SCAN+rVV10 predicts that K6OSI2 [Fm-3m, No. 225] has a formation energy of -1.5 eV/atom.

r2SCAN+SOC predicts that Ti3WN2 [Imma, No. 74] has a formation energy of -1.1 eV/atom.

DFT (PBEsol) predicts that CdSiPAs [I212121] has a formation energy of -0.2 eV/atom.

WC gives VNi [Cmmm, No. 65] a formation energy of -0.1 eV/atom.

optB88-vdW predicts that MoVC [I-42d] (remark: doubtful: it includes the strain energy of another functional's geometry) has a formation energy of -0.3 eV/atom.

LAK gives ZrNbC [P-62m, No. 189] (remark: doubtful: it includes the strain energy of another functional's geometry) a formation energy of -0.1 eV/atom.

DFT (PBEsol) predicts that LuNi2P2 [P-3m1, No. 164] has a formation energy of -1.0 eV/atom.

DFT (PBEsol) predicts that GaAlAs2 [Pmc21, No. 26] has a formation energy of -0.4 eV/atom.

MACE-MPA-0+D3(BJ) (machine-learned potential) predicts that LiMgInO3 [Imm2, No. 44] has a formation energy of -2.3 eV/atom.

RPA@r2SCAN predicts that Hf2IrPd [I4/mmm, No. 139] (remark: doubtful: it includes the strain energy of another functional's geometry) has a formation energy of -0.8 eV/atom.

PET-OMAD-S (machine-learned potential) gives AlGeSb [P-3m1, No. 164] a formation energy of 0.1 eV/atom.

r2SCAN+D3(BJ) predicts that H4SnP2F2 [C2/m, No. 12] has a formation energy of -0.7 eV/atom.

PET-OMat-S (machine-learned potential) gives In7P5Sb2 [R3m] a formation energy of -0.2 eV/atom.

RPA@r2SCAN gives K2GeH6 [P-3m1] a formation energy of 0.0 eV/atom.

vdW-DF3-opt2 predicts that In4NP3 [P3m1] has a formation energy of 0.0 eV/atom.

DFT (PBEsol) predicts that cubic antiperovskite Mg3NP has a formation energy of -0.8 eV/atom.

DFT (r2SCAN) predicts that NiSbO2 [C2221, No. 20] has a formation energy of -1.0 eV/atom.

r2SCAN+SOC predicts that Cd3Hg2ZnS6 [P3m1] has a formation energy of -0.6 eV/atom.

hybrid DFT (HSE06) predicts that ZnCd4S2Te3 [R3m] has a formation energy of -0.6 eV/atom.

DFT (PBEsol) gives Zr2MoAg [P4/mmm] a formation energy of -0.1 eV/atom.

rVV10 gives Ti2Au2Cu2InAl [P-4m2] a formation energy of -0.2 eV/atom.

DFT (r2SCAN) gives Y2Zn2Te [P-6m2, No. 187] a formation energy of -0.9 eV/atom.

hybrid DFT (HSE06) gives MnFe2Al3 [P4/mmm] (remark: doubtful: it relaxed to a cell whose proportions differ from the given one's by over 8%) a formation energy of -0.1 eV/atom.

TM gives Be2AsP7 [P1, No. 1] a formation energy of -0.1 eV/atom.

rev-vdW-DF2 predicts that Ti2InAl [I-4m2, No. 119] has a formation energy of -0.2 eV/atom.

DFT (LDA) gives Na2SCl4IBr [I4, No. 79] (remark: doubtful: it includes the strain energy of another functional's geometry) a formation energy of -1.0 eV/atom.

r2SCAN+SOC predicts that YPt3Ge [P4mm, No. 99] has a formation energy of -1.0 eV/atom.

DFT (r2SCAN) predicts that Rh2CuAl [P4/mmm, No. 123] has a formation energy of -0.6 eV/atom.

vdW-DF predicts that Cd3HgS3Te [R3m, No. 160] has a formation energy of -0.6 eV/atom.

DFT (PBEsol) predicts that HgN2 [C2/m, No. 12] has a formation energy of 0.1 eV/atom.

OFR2 predicts that CaGa2SiPN3 [Cm, No. 8] has a formation energy of -0.7 eV/atom.

optB88-vdW gives Ni9Cu2Ag [C2/m] (remark: doubtful: it includes the strain energy of another functional's geometry) a formation energy of 0.1 eV/atom.